Simulation summary

Task: estimate the GGA-PBE result for the L12 Ni3Ge(221) surface in #221 (no spin).
Answer: surface energy σ 1.83 J/m^2

Q: What does r²SCAN give for the ZnPdLa2(331) surface in #225?
A: The surface energy σ is 0.86 J/m^2.

Q: What does GGA-PBE give for the In2Hg5Te8(001) surface in #119?
A: The surface energy σ is 0.15 J/m^2.

Q: What does r²SCAN give for the Ni2LaB2(103) surface in #139 (no spin)?
A: The surface energy σ is 1.50 J/m^2.

Task: estimate the GGA-PBE result for the YLa3(221) surface in #221.
Answer: surface energy σ 0.85 J/m^2

Q: What does r²SCAN+rVV10 give for the Ir2BaB2(001) surface in #139 (another cut)?
A: The surface energy σ is 1.32 J/m^2.

Q: What does r²SCAN+rVV10 give for the PbPt3H(110) surface in #221?
A: The surface energy σ is 0.14 J/m^2.

Q: What does r²SCAN give for the GaPt5P(001) surface in #123?
A: The surface energy σ is 1.41 J/m^2.

Task: estimate the r²SCAN+rVV10 result for the RuLaGe(001) surface in #129.
Answer: surface energy σ 0.58 J/m^2

Q: What does r²SCAN give for the Mo6CuS8(1-10) surface in #1?
A: The surface energy σ is 0.56 J/m^2.

Q: What does r²SCAN give for the Ni7Mg3B2(10-11) surface in #166 (no spin)?
A: The surface energy σ is 2.01 J/m^2.

Q: What does r²SCAN give for the (001) surface of BaTh3Au2 in P4/mmm (another cut)?
A: The surface energy σ is 0.97 J/m^2.

Q: What does r²SCAN give for the Ta6C2N(0001) surface in #162?
A: The surface energy σ is 3.29 J/m^2.

Task: estimate the r²SCAN+rVV10 result for the (001) surface of Zr3V2As3 in P4/nmm.
Answer: surface energy σ 0.76 J/m^2

Task: estimate the r²SCAN+rVV10 result for the tetragonal barium dioxide(001) surface in #139.
Answer: surface energy σ 0.49 J/m^2

Q: What does r²SCAN give for the PbMgLi2(110) surface in #225?
A: The surface energy σ is 0.56 J/m^2.